According to r2SCAN, a random mixed crystal of Cr₀.₂₅Ni₀.₇₅B in Cmcm has an average magnitude of the local Cr spin moment (atomic spheres) of 0.84 μ_B.
According to r²SCAN+rVV10, the Cs₃NaPt₂(CN)₈·3H₂O(11-1) surface in C2/c (outermost layer N, subsurface C, NH, Cs (out of CsC), C, H, Pt (out of PtN), half a plane of C₂O₂, N (out of PtN), C (out of CsC), Cs, N and H, from the bulk band edges) has an electron affinity χ of 3.64 eV.
At the HSE06 level, the tetragonal LaOF(100) surface (outermost layer half a plane of LaOF, subsurface LaOF, from the bulk band edges) shows an electron affinity χ of -0.40 eV.
At the r²SCAN+rVV10 with HSE06 band edges level, a substitutional Si impurity at the Ga site (Si_Ga) in GaCd₂AgSe₄ in I-42m shows an ε(+1/0) − Ev of 1.43 eV and an Ec − ε(+1/0) of 0.01 eV.
At the r2SCAN level, the ReYbSr₂O₆(311) surface in Fm-3m (outermost layer Yb, subsurface O) shows a work function φ of 1.94 eV.
At the r²SCAN with HSE06 band edges level, a substitutional B impurity at the C site (B_C) in Al₄CO₄ in Cmc2₁ (in the growth limit that most favours this defect) (remark: further charges may be stable) shows a defect formation energy ΔHD,q (q = +1, EF = EV) of 1.47 eV, a defect formation energy ΔHD,q (q = 0, EF = EV) of 2.85 eV and a defect formation energy ΔHD,q (q = -1, EF = EV) of 5.68 eV.
According to r²SCAN+rVV10, TaMnS₄ in C2/m has a volume per atom of 19.6 Å^3/atom.
At the r²SCAN with HSE06 band edges level, a vacancy on the As sublattice (V_As) in ZnSiAsP in Cc shows an E_ZPL (electron capture, initial charge +1) of 1.11 eV, an E_rel (e⁻ capture at q = +1) of 0.22 eV, a ⟨ħω⟩ (e⁻ capture, initial q = +1) of 31 meV, a lower bound on the HR factor for electron capture at charge +1 of 6.9, a classical energy barrier to non-radiative electron capture by the defect in charge state +1 of 0.94 eV and a PL peak position for radiative electron capture by the +1 charge state of 0.90 eV.